DFT results

an isolated V adatom on H-terminated 4H-SiC(0001) (one H per topmost Si) was studied in transition-state theory on rev-vdW-DF2 with r2SCAN+rVV10's prefactor (remark: the same calculation in r2SCAN+rVV10 missed its lab check on barriers), where its k_hop per path along the easiest direction (T = 25 °C) equals 3.1e+09 s⁻¹, its k_hop per path along the easiest direction (T = 100 °C) equals 1.4e+10 s⁻¹, its k_hop per path along the easiest direction (T = 250 °C) equals 8.2e+10 s⁻¹ and its k_hop per path along the easiest direction (T = 400 °C) equals 2.2e+11 s⁻¹.

Ru(CH2CHCHCH2) adsorbed on Ru(10-15) precovered with 8.9 O per nm² (1.35 nm² cell) was studied in rev-vdW-DF2 (remark: the layer rearranges into a higher form than its reference, and a lower one may exist; the search may have missed a lower arrangement of the layer), where its Bader net charge Q_ads equals 0.33 e, its adsorbate-induced work function change equals -0.57 eV and its highest-frequency harmonic mode of the adsorbate equals 3124 cm-1.

S migration by the interstitial mechanism in wurtzite BeO (P63mc) (path: the lowest for long-range travel along one line, charge +2) was studied in r2SCAN (remark: not checked against measurements), where its migration energy equals 0.71 eV.

CHCN* dissociating to CHC* + N* on Al/Cu-terminated θ-CuAl2(101) was studied in RPBE//rev-vdW-DF2 (remark: the surface itself rearranges), where its activation energy from the adsorbed reactant equals 1.61 eV.

Within ωB97M-V/SMD//B3LYP-D4, the aqueous-phase scission of the Si-C linkage by H3PO4 in the Si(OSiH3)(OH)2-CH3 cluster representing a low-κ SiCOH dielectric (1 M etchant, +3 explicit H2O, direct reaction, no adduct formed) (remark: this method missed its lab check; a lower path may exist) is found to have a Gibbs energy of activation at 25 °C taken as the largest increase from the reactants or any preceding minimum of 180.4 kJ/mol, a log10 of the pseudo-first-order Eyring rate constant per bond in s⁻¹ at 25 °C and 1 mol/L etchant of -18.8 and an Eyring log(k2/M⁻¹ s⁻¹) per bond at 25 °C and infinite dilution of -18.8.

A self-supporting film (orientation (0001), thickness 1.04 nm) of Pt2Al3 intermetallic (P-3m1) (slab of 10 atomic planes cleaved to leave Al 0.97 Å above the underlying Pt plane on each face, conduction along [1-100] at 300 K) was studied in RPBE on rescaled r2SCAN geometries (remark: not checked against measurements), where its ballistic conductance per width G/W at -0.2 eV relative to the Fermi level equals 7.22 G₀/nm, its ballistic conductance per width G/W at -0.1 eV relative to the Fermi level equals 6.47 G₀/nm, its ballistic conductance per width G/W at +0.1 eV relative to the Fermi level equals 5.38 G₀/nm and its ballistic conductance per width G/W at +0.2 eV relative to the Fermi level equals 5.15 G₀/nm.

Within transition-state theory on HSE06//r2SCAN+rVV10 with r2SCAN+rVV10's prefactor, an isolated Sb adatom on H-terminated Si(100)-(2×1) (one H per dimer atom) (remark: the same calculation in r2SCAN+rVV10 missed its lab check on barriers) is found to have a k_hop per path along the easiest direction (T = 25 °C) of 9.7e-21 s⁻¹, a k_hop per path along the easiest direction (T = 100 °C) of 3.9e-14 s⁻¹, a k_hop per path along the easiest direction (T = 250 °C) of 1.3e-06 s⁻¹ and a k_hop per path along the easiest direction (T = 400 °C) of 0.020 s⁻¹.

Within HSE06, Co incorporated on the Sn sublattice (Co_Sn) in tetragonal rutile O2Sn (lowest-energy configuration for each charge state) (remark: not checked against measurements) is found to have a relaxation volume ΔV_rel of the 0 charge state of -10.5 Å3.

Br hopping between interstitial positions in Cu (Fm-3m) (the diffusing bromine pushes a host copper atom off its site and takes its place along the way) was studied in RPBE + harmonic transition-state theory on rescaled r2SCAN geometries and vibrations (remark: not checked against measurements; the small cell strains the interstitial, raising its energy; the small cell strains the saddle, raising its energy; one saddle of the network is mostly a move of host atoms, with an assumed prefactor; one hop wasn't confirmed by a DFT saddle, so a barrier may be higher; most of the impurity would be trapped at vacancies, so a measured diffusivity would be lower), where its log10 of the diffusion coefficient in m²/s at 100 °C equals -10.5, its log10 of the diffusion coefficient in m²/s at 400 °C equals -9.3, its log10 of the diffusion coefficient in m²/s at 800 °C equals -8.7, its activation energy for diffusion from the Arrhenius slope at 400 °C equals 0.20 eV and its log10 of the diffusion pre-exponential factor D0 (m²/s) at 400 °C equals -7.8.

Within optB88-vdW//rev-vdW-DF2, SiH2Cl2* → SiHCl2* + H* on Ni/Si-terminated NiSi(111) with 1.9 Cp/nm² preadsorbed (1.54 nm² of surface per periodic cell) (remark: not checked against measurements; an adsorbed state may be short-lived) is found to have a reaction energy relative to isolated adsorbed species, without coadsorbate interactions of -1.38 eV.

Within r2SCAN, Cd on N's site in HfN (Fm-3m) (remark: not checked against measurements) is found to have an E_sol(Cd) vs. bulk Cd and N2 of 10.63 eV.

Within r2SCAN ΔSCF, a Hf atom (bonded to 6 O at 2.02 to 2.19 Å; 2.0 Å from the defect's centre; 3.4 Å into the monoclinic HfO2(010) from the electrode's outer plane) at an O vacancy (4.1 Å into the monoclinic HfO2(010) from the electrode's outer plane) in a stack of (010)-oriented monoclinic HfO2 between two (001)-oriented TiN electrodes with O added at an areal density of 7.5 nm⁻² (remark: atoms' shifts narrowly missed their lab check; one small model of the interface; includes a wider rearrangement of the stack; atoms move off their sites; the defect has rebonded away from its first site; a lower structure may be missing; the oxide's binding energies are probably too high) is found to have a Fermi-referenced Hf 4f binding energy of the solid minus the vacuum-referenced value for HfF4 gas of -8.51 eV.